crystal & symmetry & system & theory & remark & ionization energy [eV] & lab value \\
\hline
β-Ge$_{3}$N$_{4}$(0001) surface & No. 176 & 7.7 Å thick film & DFT (PBE) & - & 5.93 & - \\
SnSiO$_{4}$(110) surface & No. 20 & 15.8 Å thick film & DFT (PBEsol) & - & 8.29 & - \\
La$_{2}$SSe$_{2}$(11$\bar{2}$0) surface & No. 187 & 4.6 Å thick film & DFT (r2SCAN) & - & 4.80 & - \\
As2Te3 & C2/m & sheet, 3 layers & DFT (LDA) & - & 4.99 & - \\
MoReS$_{2}$Te$_{2}$(110) surface & No. 44 & 10.2 Å thick film & DFT (r2SCAN) & - & 4.71 & - \\
α-As & - & 2D sheet, 2-layer-thick film & DFT (LDA) & - & 4.11 & - \\
2H-WSSe & - & 2D sheet, 4-layer-thick film & DFT (r2SCAN) & doubtful & 5.84 & - \\
Sn$_{2}$PtS$_{3}$Se$_{3}$ & No. 8 & 2D sheet, 1 ML & DFT (LDA) & doubtful & 5.83 & - \\
gamma-P$_{3}$N$_{5}$(100) surface & - & 5.2 Å thick film & DFT (r2SCAN) & - & 6.97 & - \\
Pb$_{3}$S$_{2}$Se(100) surface & No. 12 & 19.3 Å thick film & PW91 & - & 4.54 & - \\
AgAlTe2 & I-42d & (110) surface, 8.8 Å film & DFT (PBEsol) & - & 5.34 & - \\
InGaS$_{2}$ & No. 160 & 2D sheet, 1 ML & PBE+D3(BJ) & doubtful & 6.19 & - \\
B3 ZnO(110) surface & - & 6.4 Å thick film & DFT (LDA) & - & 6.28 & ZnO (P63mc): ionisation energy = 7.82 eV (photothreshold) \\
Ta$_{2}$O$_{5}$(110) surface & No. 65 & 7.3 Å thick film & DFT (PBE) & - & 6.69 & - \\
SnGeSe$_{2}$ & No. 26 & 2D sheet, 2-layer-thick film & DFT (LDA) & doubtful & 4.99 & - \\
AlBN2 & - & sheet & DFT (PBEsol) & - & 5.43 & - \\
Ca$_{4}$PAsI$_{2}$(010) surface & No. 12 & 10.9 Å thick film & DFT (LDA) & - & 3.53 & - \\
wurtzite GaSb(10$\bar{1}$0) surface & - & 14.9 Å thick film & hybrid DFT (HSE06) & - & 4.78 & GaSb (F-43m): ionisation energy = 4.76 eV \\
AlAs & - & slab model of the (110) surface, thickness: approx. 10 Å & HSE06+D3(BJ) & - & 5.79 & - \\
Ga$_{2}$SeS & No. 156 & 2D sheet, 3-layer-thick film & PBE+D3 & doubtful & 5.88 & - \\
LiAlO$_{2}$(001) surface & No. 92 & 11.0 Å thick film & RPBE & - & 6.21 & - \\
Ga$_{6}$P$_{5}$As(100) surface & No. 5 & 5.9 Å thick film & DFT (PBE) & - & 5.27 & - \\
Li$_{3}$As(11$\bar{2}$0) surface & No. 191 & 9.0 Å thick film & r²SCAN+D3(BJ) & - & 4.18 & - \\
β-HgS(110) surface & - & 10.4 Å thick film & PBEsol+D3(BJ) & - & 5.57 & HgS (phase not stated): ionisation energy = 5.9 eV (photoelectric threshold) \\